Calculated properties

When an osmium atom occupying an aluminum lattice site in wurtzite aluminum nitride (most stable configuration of each charge state) is calculated with hybrid DFT (HSE06) (remark: not checked against measurements), the thermodynamic transition level ε(0/-1) relative to the valence band maximum at a hydrostatic volumetric strain of -1.5% is 3.873 eV, the thermodynamic transition level ε(0/-1) relative to the valence band maximum at a hydrostatic volumetric strain of +1.5% is 3.808 eV, the (0/-1) charge transition level above the VBM at -2% biaxial strain in the (001) plane is 4.113 eV, the (0/-1) charge transition level above the VBM at +2% biaxial strain in the (001) plane is 3.525 eV, the defect level E(0/-1) − E_v in the most stable orientation, uniaxially stressed along [100] to -1% strain is 3.933 eV and the defect level E(0/-1) − E_v in the most stable orientation, uniaxially stressed along [100] to +1% strain is 3.804 eV. When an antimony atom occupying an aluminum lattice site in corundum (alumina) (most stable configuration of each charge state) is calculated with hybrid DFT (HSE06) (remark: the supercell may bias an open shell's anisotropy; not checked against measurements), the thermodynamic transition level ε(0/-1) relative to the valence band maximum at a hydrostatic volumetric strain of -1.5% is 6.917 eV, the thermodynamic transition level ε(0/-1) relative to the valence band maximum at a hydrostatic volumetric strain of +1.5% is 6.728 eV, the (0/-1) charge transition level above the VBM at -2% biaxial strain in the (001) plane is 6.924 eV, the (0/-1) charge transition level above the VBM at +2% biaxial strain in the (001) plane is 6.480 eV, the defect level E(0/-1) − E_v, uniaxially stressed along [100] to -1% strain is 6.840 eV and the defect level E(0/-1) − E_v, uniaxially stressed along [100] to +1% strain is 6.762 eV.